Simulation summary

Q: What does r2SCAN on HSE06 geometries give for interstitial H neighboring an O self-interstitial (H_{i}–O_{i}) in ordered Hf0.5Zr0.5O2 (space group #7) (polar orthorhombic phase, Hf and Zr in alternate (001) planes, charge 0, spin 1/2, about C1 symmetry, nucleus: Zr with 7 O at 2.10 to 2.24 Å, 3.6 Å from the atom with the most spin) (remark: this charge is never the stable one)?
A: The ⁹¹Zr nuclear quadrupole coupling constant (NQCC) is -15.6 MHz and the N↑ − N↓ in the atom's Voronoi cell is 0.003 electrons.

Task: estimate the r2SCAN on HSE06 geometries result for Fe on Zr's site in monoclinic ZrO2 (space group P21/c) (charge -1, spin 5/2, about C1 symmetry, nucleus: Zr with 7 O at 2.03 to 2.31 Å, 3.83 Å from the atom with the most spin) (remark: not checked against measurements).
Answer: ⁹¹Zr nuclear quadrupole coupling constant (NQCC) -24.8 MHz